At the r2SCAN+rVV10 level, ScAsTe (P4/nmm, tetragonal) shows an E_form of -1.1 eV/atom.
According to PBEsol, the (041) surface of NbMoB (Cmcm) has an E_vac − E_F of 4.9 eV.
At the DD-r2SCANH with spin-orbit coupling level, KAgZrS3 (P2_1/m, monoclinic) shows a DD-r2SCANH minimum direct gap minus fundamental gap of 0.10 eV.
According to r²SCAN, Cu2ZrSn (P6_3/mmc, hexagonal) has a mean atomic volume of 17 Å3/atom.